Q: What does PBE give for BiNbTe4 (P21/m)?
A: The density of states within about 0.4 eV of the Fermi level is 0.691 states/eV per atom.

Q: What does PET-OMAD-S (machine-learned potential) give for wurtzite GaN (#186) (+2% uniaxial strain along [0001])?
A: The energy relative to the unstrained cell is 4.665 meV/atom and the uniaxial stress, positive in tension is 6.481 GPa.

Task: estimate the r²SCAN+D3(BJ) result for Se4SnZr (#164) (+1% biaxial strain in the (0001) plane).
Answer: energy relative to the unstrained cell 2.075 meV/atom and mean in-plane stress, positive in tension 1.311 GPa

Q: What does LDA give for Ti2O3 (R-3c) (on the lattice of In2O3) (remark: doubtful)?
A: The density of states within about 0.2 eV of the Fermi level is 0.172 states/eV per atom.

Task: estimate the PBEsol result for Al3N4Sc (#221) (+3% uniaxial strain along [110], other dimensions held).
Answer: calculated smallest direct gap 1.737 eV

Q: What does PW91 give for C2Nb4PS (#187) (+1.2% biaxial strain in the (0001) plane)?
A: The density of states within about 0.2 eV of the Fermi level is 0.409 states/eV per atom.

Q: What does PBE+D3(BJ) give for Al4S2SeTe (#156)?
A: The hole mass (harmonic mean over directions) is 0.303 m_e, the shear modulus (Hill average) is 18.85 GPa, the Young's modulus (Hill average) is 47.09 GPa, the elastic constant C11 is 95.04 GPa and the elastic constant C12 is 25.48 GPa.

Task: estimate the HSE06 result for a two-dimensional (2D) nanosheet of PbS.
Answer: electron affinity 2.5 eV

Task: estimate the PW91 result for GePt2Si (#25).
Answer: calculated band gap 0.0 eV

Q: What does PBEsol give for Ga2AlN3 (P3m1) (+3% biaxial strain in the (0001) plane)?
A: The lattice constant a is 3.247 Å, the lattice constant c is 7.626 Å, the density is 4.973 g/cm³, the mean distance to the nearest neighbour is 1.935 Å, the shortest distance from Ga to its first shell of neighbours is 1.951 Å and the longest distance from Ga to its first shell of neighbours is 1.978 Å.

Q: What does vdW-DF-cx give for Al2CoFe (#26)?
A: The magnetic moment is 0.6 μB per atom.

Task: estimate the HSEsol result for tetragonal STl (#140) (at 4 GPa).
Answer: calculated smallest direct gap 1.166 eV
Measurements on STl (α-NaFeO2 type, R-3m) at ambient pressure find an optical gap of 1.0 eV (normal conditions, approximate, optical absorption).